| Formula | Method | Minimum Ru-Ru bond length between adsorbate and surface [angstrom] | Shortest C–Ru bond length between adsorbate and surface [angstrom] | Maximum C-C bond length within the adsorbate [angstrom] | Longest Ru-C bond length in the adsorbate [angstrom] |
|---|---|---|---|---|---|
| Ru(cyclo[CCHCHCHCH])Cp adsorbed on Ru(10-15) | rev-vdW-DF2 | 2.52 | 2.14 | 1.49 | 2.49 |